crystal & symmetry & case & functional & result \\
\hline
Mn$_2$InTaO$_6$ & R3 & S$_\text{O}$ (site 1 of 2), 1 in 24 & DFT (r2SCAN) & length of lattice vector a 5.384 Å; c 14.39 Å; ⟨d⟩ from the doped site to its 4 NNs 2.392 Å; ΔV$_{atom}$/V$_{atom}$ 2.772 % \\
HfTiCu$_3$ & P4/nmm & Ta$_\text{Hf}$, 1 in 8 & DFT (r2SCAN) & length of lattice vector a 3.182 Å; c 14.28 Å; ⟨d⟩ from the doped site to its 10 NNs 2.704 Å; ΔV$_{atom}$/V$_{atom}$ -0.678 % \\
MnCo$_2$Ge & Fm-3m & Mo$_\text{Mn}$, 1 in 8 & DFT (r2SCAN) & length of lattice vector a 5.717 Å; ⟨d⟩ from the doped site to its 8 NNs 2.467 Å; ΔV$_{atom}$/V$_{atom}$ 1.698 % \\
Cd$_2$AlBiO$_6$ & R3 & Ag$_\text{Cd}$ (site 2 of 2), 1 in 8 & DFT (r2SCAN) & length of lattice vector a 5.355 Å; c 15.01 Å; ⟨d⟩ from the doped site to its 6 NNs 2.329 Å; ΔV$_{atom}$/V$_{atom}$ 0.055 % \\
Ti$_3$Cu$_2$Al & P4/mmm & - & DFT (r2SCAN) & length of lattice vector a 2.800 Å; c 11.25 Å \\
ThAgAsO & P4/nmm & - & DFT (r2SCAN) & length of lattice vector a 4.026 Å; c 9.051 Å; theoretical density 9.754 g/cm^3; average nearest-neighbour interatomic distance 2.580 Å; average distance d$_{avg}$ from Ag to the 4 nearest atoms 2.743 Å \\
CaLa$_4$Au$_5$ & P4/mmm & - & DFT (r2SCAN) & length of lattice vector a 3.744 Å; c 18.77 Å; theoretical density 9.977 g/cm^3; average nearest-neighbour interatomic distance 3.234 Å; minimum distance between any two atoms 3.213 Å \\
cesium lead tribromide & R-3c & - & DFT (r2SCAN) & length of lattice vector a 8.445 Å; c 19.90 Å \\
HfNb2Ga2 & P4/mbm & - & DFT (r2SCAN) & length of lattice vector a 7.065 Å; c 3.487 Å; theoretical density 9.610 g/cm^3; average nearest-neighbour interatomic distance 2.617 Å; minimum distance between any two atoms 2.483 Å \\
MgBeCd$_2$Te$_4$ & Cm & - & hybrid DFT (HSE06) & length of lattice vector a 14.78 Å; unit cell dimension b 4.424 Å; c 7.781 Å; theoretical density 5.086 g/cm^3; average nearest-neighbour interatomic distance 2.635 Å; lattice parameter β (conventional cell) 99.38 ° \\
GaAl6P3As4 & C2/m & Mg substituting for Al (next to 5 As and 1 P), 1 in 18 & DFT (PBEsol) & length of lattice vector a 12.18 Å; unit cell dimension b 3.630 Å; c 11.02 Å; ⟨d⟩ from the doped site to its 6 NNs 2.704 Å; ΔV$_{atom}$/V$_{atom}$ 0.432 % \\
ordered Mg$_{0.25}$Cd$_{0.25}$Zn$_{0.5}$Te & P3m1 & - & DFT (r2SCAN) & length of lattice vector a 4.444 Å; c 14.73 Å \\